Simulation summary

Zn2Ni3O8 (space group C2/m) | r2SCAN+U | elastic constant (C44): 100 GPa | elastic constant (C55): 58.1 GPa | elastic constant (C66): 20.2 GPa | elastic constant (C15): 15.4 GPa | elastic constant (C25): -14.4 GPa | elastic constant (C35): -48.5 GPa
Y2MgPtO6 (space group R3) | DFT (r2SCAN) | elastic constant (C11): 275 GPa | elastic constant (C12): 144 GPa | elastic constant (C13): 94.6 GPa | elastic constant (C33): 113 GPa | elastic constant (C44): 75.9 GPa | elastic constant (C14): -14.3 GPa
YbFeGe (ytterbium iron germanide) (space group C2/m, monoclinic) | DFT (r2SCAN) | elastic constant (C11): 120 GPa | elastic constant (C12): 28.8 GPa | elastic constant (C13): 16.7 GPa | elastic constant (C22): 62.3 GPa | elastic constant (C23): 48.2 GPa | elastic constant (C33): 122 GPa
Y2Si3 (yttrium silicide) (space group Imm2, orthorhombic) | DFT (r2SCAN) | elastic constant (C11): 169 GPa | elastic constant (C12): 69.5 GPa | elastic constant (C13): 50.5 GPa | elastic constant (C22): 127 GPa | elastic constant (C23): 30.9 GPa | elastic constant (C33): 157 GPa
La2NiRhO6 (lanthanum nickel rhodium oxide) (space group C2/m, monoclinic) | r2SCAN+U | elastic constant (C44): 44.2 GPa | elastic constant (C55): 75.4 GPa | elastic constant (C66): 41.3 GPa | elastic constant (C15): -16.6 GPa | elastic constant (C25): -22.4 GPa | elastic constant (C35): -15.2 GPa
C2CaCuO6 (space group P-1, triclinic) | DFT (r2SCAN) | elastic constant (C24): -11.4 GPa | elastic constant (C25): -16.2 GPa | elastic constant (C26): 8.7 GPa | elastic constant (C34): -15.9 GPa | elastic constant (C35): -7.9 GPa | elastic constant (C36): 3.3 GPa
LaIn(PO4)2 (space group P-3) | DFT (r2SCAN) | elastic constant (C11): 85.4 GPa | elastic constant (C12): -1.1 GPa | elastic constant (C13): 54.6 GPa | elastic constant (C33): 185 GPa | elastic constant (C44): 55.8 GPa | elastic constant (C14): 17.2 GPa
potassium sulfamate (space group Pbcm, orthorhombic) | DFT (r2SCAN) | elastic constant (C44): 10.8 GPa | elastic constant (C55): 15.4 GPa | elastic constant (C66): 7.8 GPa
Er2ZnS4 (space group Pnma) | DFT (r2SCAN) | elastic constant (C44): 33.5 GPa | elastic constant (C55): 33.0 GPa | elastic constant (C66): 30.7 GPa
CuAu-I ordered As2GaIn | r2SCAN+rVV10 | elastic constant (C11): 121 GPa | elastic constant (C12): 26.5 GPa | elastic constant (C13): 50.4 GPa | elastic constant (C33): 101 GPa | elastic constant (C44): 46.8 GPa | elastic constant (C66): 24.1 GPa
samarium iodate (space group P2_1/c, monoclinic) | DFT (r2SCAN) | elastic constant (C11): 72.3 GPa | elastic constant (C12): 26.5 GPa | elastic constant (C13): 15.9 GPa | elastic constant (C22): 52.5 GPa | elastic constant (C23): 9.7 GPa | elastic constant (C33): 81.0 GPa
Mg2Pd3 intermetallic (space group C2/m, monoclinic) | DFT (r2SCAN) | elastic constant (C11): 195 GPa | elastic constant (C12): 85.4 GPa | elastic constant (C13): 76.3 GPa | elastic constant (C22): 178 GPa | elastic constant (C23): 96.3 GPa | elastic constant (C33): 183 GPa
ScCu5Sn2 intermetallic (space group P4/mmm, tetragonal) | DFT (r2SCAN) | elastic constant (C11): 186 GPa | elastic constant (C12): 52.3 GPa | elastic constant (C13): 102 GPa | elastic constant (C33): 130 GPa | elastic constant (C44): 55.2 GPa | elastic constant (C66): 17.7 GPa
Y2Ni2O7 (yttrium nickel oxide) (space group Fd-3m, cubic) | r2SCAN+U | elastic constant (C11): 343 GPa | elastic constant (C12): 138 GPa | elastic constant (C44): 128 GPa
SrP7 (space group P21/c) | DFT (r2SCAN) | elastic constant (C44): 24.8 GPa | elastic constant (C55): 31.8 GPa | elastic constant (C66): 31.9 GPa | elastic constant (C15): 6.4 GPa | elastic constant (C25): 6.2 GPa | elastic constant (C35): 5.3 GPa
PdPtBi intermetallic (space group C2/m, monoclinic) | DFT (r2SCAN) | elastic constant (C46): -10.2 GPa
MoC4O4F6 (space group P-1) | r2SCAN+U+rVV10 | elastic constant (C24): 0.7 GPa | elastic constant (C25): 2.4 GPa | elastic constant (C26): -0.7 GPa | elastic constant (C34): 3.6 GPa | elastic constant (C35): 5.6 GPa | elastic constant (C36): -3.1 GPa
Hf3FeAl3Si2 (hafnium iron aluminum silicide) (space group P-62m, hexagonal) | DFT (r2SCAN) | elastic constant (C11): 225 GPa | elastic constant (C12): 88.4 GPa | elastic constant (C13): 94.8 GPa | elastic constant (C33): 248 GPa | elastic constant (C44): 124 GPa
YNbCo2Sb2 (yttrium niobium cobalt antimonide) (space group Pmn2_1, orthorhombic) | DFT (r2SCAN) | elastic constant (C11): 231 GPa | elastic constant (C12): 94.7 GPa | elastic constant (C13): 60.3 GPa | elastic constant (C22): 202 GPa | elastic constant (C23): 56.6 GPa | elastic constant (C33): 261 GPa
NiGa2Cl8 (nickel gallium chloride) (space group C2/c, monoclinic) | r2SCAN+U+rVV10 | elastic constant (C46): -3.7 GPa
Fe5O24P6W (space group P1, triclinic) | r2SCAN+U | elastic constant (C44): 50.0 GPa | elastic constant (C55): 50.0 GPa | elastic constant (C66): 50.0 GPa | elastic constant (C14): 8.7 GPa | elastic constant (C15): -2.3 GPa | elastic constant (C16): 0.0 GPa
vanadium dioxyfluoride (space group Cc, monoclinic) | DFT (r2SCAN) | elastic constant (C11): 57.8 GPa | elastic constant (C12): -13.5 GPa | elastic constant (C13): 22.6 GPa | elastic constant (C22): 73.0 GPa | elastic constant (C23): 16.3 GPa | elastic constant (C33): 132 GPa
Sc2Cu4As5 (scandium copper arsenide) (space group I4/mmm, tetragonal) | DFT (r2SCAN) | elastic constant (C11): 159 GPa | elastic constant (C12): 74.2 GPa | elastic constant (C13): 83.0 GPa | elastic constant (C33): 134 GPa | elastic constant (C44): 51.6 GPa | elastic constant (C66): 57.1 GPa
CaNb2Rh3 intermetallic (space group P4/mmm, tetragonal) | DFT (r2SCAN) | elastic constant (C11): 96.5 GPa | elastic constant (C12): 89.5 GPa | elastic constant (C13): 99.7 GPa | elastic constant (C33): 205 GPa | elastic constant (C44): 37.0 GPa | elastic constant (C66): 41.5 GPa
CoO6TeZn2 (space group C2/c, monoclinic) | r2SCAN+U | elastic constant (C11): 216 GPa | elastic constant (C12): 103 GPa | elastic constant (C13): 107 GPa | elastic constant (C22): 259 GPa | elastic constant (C23): 116 GPa | elastic constant (C33): 270 GPa
La2Zn7Al (space group P-4m2) | DFT (r2SCAN) | elastic constant (C11): 137 GPa | elastic constant (C12): 29.7 GPa | elastic constant (C13): 63.2 GPa | elastic constant (C33): 104 GPa | elastic constant (C44): 53.1 GPa | elastic constant (C66): 32.1 GPa
Mg3ZrTi2N6 (magnesium zirconium titanium nitride) (space group C2/m, monoclinic) | DFT (r2SCAN) | elastic constant (C11): 475 GPa | elastic constant (C12): 107 GPa | elastic constant (C13): 71.6 GPa | elastic constant (C22): 469 GPa | elastic constant (C23): 70.7 GPa | elastic constant (C33): 412 GPa
Sr2Se3 (space group C2/c) | r2SCAN+rVV10 | elastic constant (C44): 20.8 GPa | elastic constant (C55): 35.2 GPa | elastic constant (C66): 18.7 GPa | elastic constant (C15): -14.4 GPa | elastic constant (C25): -7.4 GPa | elastic constant (C35): 8.0 GPa
MnRh6Ga5 intermetallic (space group Cmmm, orthorhombic) | DFT (r2SCAN) | elastic constant (C11): 336 GPa | elastic constant (C12): 135 GPa | elastic constant (C13): 155 GPa | elastic constant (C22): 336 GPa | elastic constant (C23): 152 GPa | elastic constant (C33): 315 GPa
arupite (Ni3(PO4)2·8H2O) | r2SCAN+U+rVV10 | elastic constant (C44): 31.7 GPa | elastic constant (C55): 54.7 GPa | elastic constant (C66): 23.5 GPa | elastic constant (C15): 10.9 GPa | elastic constant (C25): -1.4 GPa | elastic constant (C35): 5.4 GPa
YScCu intermetallic (space group P-62m, hexagonal) | DFT (r2SCAN) | elastic constant (C11): 91.7 GPa | elastic constant (C12): 73.0 GPa | elastic constant (C13): 42.6 GPa | elastic constant (C33): 113 GPa | elastic constant (C44): 48.4 GPa
angelellite (As2Fe4O11) | r2SCAN+U | elastic constant (C45): 4.6 GPa | elastic constant (C46): -5.0 GPa | elastic constant (C56): 5.3 GPa